Computed values

compound	symmetry	theory	net magnetization [μB/atom]
BaGa8	I4/mmm	r²SCAN	0.00
K4MgI6	R-3c	r2SCAN+rVV10	0.00
LiBa3SiTe4I3	P63	HSE06	0.00
Rb3La2Ta3O12	Ia-3d	HSE06	0.00